CsMo3Se3 (P63/m): theory against experiment

Density. Calculations give 5.91 g/cm³ with r²SCAN, 6.15 g/cm³ with r2SCAN+rVV10, 5.89 g/cm³ with HSE and 5.76 g/cm³ with GGA-PBE. Measurements give 6.15 g/cm³ (X-ray density).

Lattice constant c. Calculations give 4.471 Å with GGA-PBEsol. In the lab it is 4.484 Å, 4.48 Å and 4.5 Å (Tl2Mo6Se6 type, single crystal, X-ray diffraction).

Lattice constant a. Calculations give 9.535 Å with GGA-PBEsol. Measurements give 9.54 Å, 9.544 Å (Tl2Mo6Se6 type, single crystal, X-ray diffraction), 9.533 Å and 9.51 Å.